First-principles data

At the r²SCAN on r²SCAN+rVV10 geometries level, one H2O molecule in amorphous organosilica (SiCOH) with a quarter of its siloxane linkages replaced by Si-CH2-Si (represented by Si32C16O48H32) (lowest-energy site in one cell, centered 2.52 Å from the nearest atom of the pristine glass, shortest contact H–O 2.09 Å) (remark: not checked against measurements; the glass is a bond-switching model) shows a ΔE_sol (free gas → dissolved state, negative if exothermic) of -0.38 eV. According to PBEsol on r²SCAN geometries, a silicon atom occupying an aluminum lattice site in nickel monoaluminide in #221 (remark: not checked against measurements) has a heat of solution of silicon (references: bulk Si and bulk Al) of 0.13 eV. According to RPBE on rescaled r²SCAN geometries, the bound vacancy–nitrogen pair in rhodium in #225 (N adjacent to 5 Rh, relative to the vacancy-free host and N2 gas) (remark: not checked against measurements) has a solution energy E_sol excluding zero-point energy of 2.84 eV and an E_sol incl. r2SCAN ZPE of 2.86 eV. According to r²SCAN on r²SCAN+rVV10 geometries, one NH3 molecule in a-C:H network whose H atomic fraction is 36% (represented by C96H54) (lowest-energy solute site in one amorphous cell, centred 2.67 Å from the nearest atom of the solute-free host, minimum solute–host separation r(H–H) = 2.36 Å) (remark: not checked against measurements; the glass is a bond-switching model; for the intact gas, which may also react with the glass) has a ΔE_sol (free gas → dissolved state, negative if exothermic) of -0.22 eV. According to r²SCAN+rVV10, one CO molecule in SiO2 (amorphous, densified) (lowest-energy site in one cell, centered 2.78 Å from the nearest atom of the pristine glass, shortest contact C–O 2.68 Å) (remark: not checked against measurements; the glass is a bond-switching model) has a ΔE_sol (free gas → dissolved state, negative if exothermic) of -0.03 eV and a zero-point energy correction to the solution energy of 0.05 eV. At the RPBE on rescaled r²SCAN geometries level, O bound to the Si vacancy in ruthenium monosilicide in #221 (O coordinated by 1 Si, vacancy formation energy included, O referenced to gas-phase O2 and removed Si to elemental Si) (remark: not checked against measurements) shows a solution energy E_sol excluding zero-point energy of 1.45 eV and an E_sol incl. r2SCAN ZPE of 1.48 eV. At the DFT (r2SCAN) level, a silver atom occupying an aluminum lattice site in copper dialuminide in #140 (chemical potentials bounded by the elemental phases or spontaneous vacancy formation, competing compounds not considered) (remark: not checked against measurements) shows an Ag impurity formation energy in the Cu-rich limit, referenced to bulk Ag of 0.41 eV and an Ag impurity formation energy in the Al-rich limit, referenced to bulk Ag of 0.65 eV. According to rev-vdW-DF2 on r²SCAN+rVV10 geometries, one N2 molecule in porous OSG low-k dielectric (SiCOH) with Si:CH3 = 3:2 (represented by Si27C18O45H54) (lowest-energy site in one cell, centered 3.05 Å from the nearest atom of the pristine glass, shortest contact N–H 2.83 Å) (remark: not checked against measurements; the glass is a bond-switching model) has a ΔE_sol (free gas → dissolved state, negative if exothermic) of -0.18 eV. At the PBE0-D3(BJ) on r²SCAN+rVV10 geometries level, one H2 molecule in hydrogenated amorphous silicon, with 10% H (modelled as H12Si108) (at one cell's lowest site, centred 2.7 Å from the nearest atom of the undisturbed glass, closest contact H to H 2.37 Å) (remark: not checked against measurements; a learned potential made the glass) shows a ΔE_sol (free gas → dissolved state, negative if exothermic) of -0.16 eV. At the PBEsol on r²SCAN geometries level, Na interstitial in a-LaAlO3 (total charge +1, EF halfway between the band edges, sample mean over cells with the metal at each cell's lowest-energy site) (remark: not checked against measurements; a learned potential made the glass) shows a solution energy relative to bulk Na of -0.98 eV and a solution energy relative to a free Na atom of -2.14 eV. At the DFT (r2SCAN) level, B bound to the C vacancy in titanium carbide in #225 (B with 6 Ti neighbors, incl. vacancy formation, μ_B from α-B, μ_C from elemental C) (remark: not checked against measurements) shows a solution energy E_sol excluding zero-point energy of 1.33 eV. According to PBEsol on r²SCAN geometries, a single Al interstitial in amorphous SiOₓ, x = 1.5 (total charge +3, EF halfway between the band edges, sample mean over cells with the metal at each cell's lowest-energy site) (remark: not checked against measurements; the glass is a bond-switching model) has a solution energy relative to bulk Al of 5.40 eV and a solution energy relative to a free Al atom of 1.59 eV.